First-principles data

krypton in Fm-3m, no. 225, biaxially strained by +2% in the (111) plane; HSE06+D3; mean electron mass 0.53 m_e; vs experimental value: unstrained Kr (solid, Fm-3m): electron mass 0.5 m_e (from Wannier series of methyl iodide impurity, impurity absorption spectra)
AgLi2InF6 in R3, no. 146; GW (G0W0@r2SCAN); theoretical band gap 5.43 eV
Ti5In2 in C2/m, no. 12, -2% axial strain in the [001] direction; r²SCAN; lattice constant a 9.831 Å; lattice constant b 3.959 Å; lattice constant c 6.547 Å; density 6.144 g/cm³; mean distance to the nearest neighbour 2.835 Å; shortest distance from Ti to its first shell of neighbours 2.815 Å
Ge4SiC in P3m1, no. 156, P = 15 GPa; rSCAN; theoretical band gap 0.00 eV
InGeSb in Cm, no. 8; PBEsol; density of states within about 0.4 eV of the Fermi level 0.428 states/eV per atom
Mg3Cd4Se7 in R3m; LDA; theoretical band gap 0.70 eV
NiPtIr6 in P4/nmm, no. 129; r²SCAN; net moment 0.29 μB/atom
CaZrSiGeO7 in P1, -0.8% biaxial strain in the (001) plane; PET-OMat-S (machine-learned potential); volume 13.2 Å³/atom